optB88-vdW predicts that palladium metaarsenate (PdAs$_2$O$_6$) [No. 162] (under biaxial strain of -1% in the (10$\bar{1}$0) plane) has a near-Fermi-level density of states (DOS, window half-width ≈ 0.2 eV) of 0.437 states/eV per atom.